Compound; Space group; System; Theory; Remark; Result
PrFeB4; I4/mmm; -; DFT-r2SCAN; 4f moments left out; net spin moment 0.00 μ_B/atom
La12RuIr6; R-3; -; DFT-r2SCAN; -; "calculated density 8.40 g cm⁻³; E_compound − E_competing phases 0 meV/atom; crystal binding energy relative to isolated atoms 5.73 eV/atom; total DOS at the Fermi energy 0.52 per eV per atom"
Y6Zr3N8F2; P-1; -; r2SCAN+rVV10; -; "calculated density 5.80 g cm⁻³; E_compound − E_competing phases 180 meV/atom; crystal binding energy relative to isolated atoms 6.62 eV/atom; total DOS at the Fermi energy 0.18 per eV per atom"
Pt2CoGa; I4/mmm; -; OFR2; -; net spin moment 0.52 μ_B/atom
ScV2N; P4/nmm; -; DFT-r2SCAN; -; "calculated density 5.27 g cm⁻³; E_compound − E_competing phases 28 meV/atom; crystal binding energy relative to isolated atoms 5.60 eV/atom; total DOS at the Fermi energy 0.68 per eV per atom"
PdCu47Ge6; P1; -; DFT-r2SCAN; -; "calculated density 9.07 g cm⁻³; E_compound − E_competing phases 27 meV/atom; crystal binding energy relative to isolated atoms 3.89 eV/atom; total DOS at the Fermi energy 0.31 per eV per atom"
Ta2NiOs2Rh(011); Pmma; spin polarization neglected; DFT-PBEsol; -; specific surface energy 2.87 J m⁻²
Re4CN; P-6m2; -; DFT-PBEsol; -; "shear modulus of elasticity 241 GPa; modulus of elasticity 608 GPa"
Cs2GeF6; Fm-3m; -; r2SCAN+rVV10; -; net spin moment 0.00 μ_B/atom
Rb2MgP2S6; Pnnm; -; r2SCAN+rVV10; -; enthalpy of formation -1.05 eV/atom
LiY7Cu16O32; P2; -; DFT-HSE06; -; calculated density 5.93 g cm⁻³
LiMoO2(AsO4); Pna21; -; r2SCAN+rVV10; -; "shear modulus of elasticity 55 GPa; modulus of elasticity 135 GPa"
LiV6O7; R-3; -; DFT-r2SCAN; -; "shear modulus of elasticity 97 GPa; modulus of elasticity 247 GPa"
HfTi2O6; Pnma; ion: Cu, by: interstitial, directions: 1; HSE06 (on a learned potential's structures, which DFT didn't relax again where its forces were small, with any size correction from that potential's own relaxations, and in HSE06's lattice); -; HSE06 migration barrier of interstitial Cu along the lowest-energy path 2.85 eV
Bi2OSe2; P4/nmm; -; r2SCAN+D4; -; net spin moment 0.00 μ_B/atom
VRu3; P-3m1; -; DFT-r2SCAN; the magnetic order is undecided; net spin moment 0.00 μ_B/atom
Ba2Cu2HfTe5; C2/m; -; DFT-HSE06; -; "computed E_g^dir 0.50 eV; computed band gap with SOC 0.05 eV"
LaLuSe3; Pnma; (011) surface; r2SCAN+rVV10; -; specific surface energy 0.77 J m⁻²
La2Bi(110); I4/mmm; -; r2SCAN+rVV10; -; E_vac − E_F 3.07 eV
CuInPb2; I4/mcm; -; DFT-r2SCAN; -; incompressibility 53 GPa
KV2Mo2O8(AsO4); P212121; (001) slab; r2SCAN+rVV10; -; specific surface energy 0.49 J m⁻²
Co5Si(10-11); P63/mmc; -; DFT-r2SCAN; -; specific surface energy 2.17 J m⁻²
CoCrO3; R-3; -; DFT-HSE06; -; enthalpy of formation -1.80 eV/atom
Mn2Ti3SnO12; P21; -; r2SCAN+U; -; O vacancy formation energy E_vac at the surface 0.57 eV